Simulation summary

Within rev-vdW-DF2, adsorbed HCOOH on the iridium (111) surface already bearing 1.9 methylcyclopentadienyl groups per square nanometer (lateral cell area: 1.61 nm²) is found to have a shortest O–Ir bond length between adsorbate and surface of 2.26 Å, a longest O-C bond length in the adsorbate of 1.30 Å, a d_C–H of the adsorbed species of 1.10 Å and a d_O–H of the adsorbed species of 1.03 Å.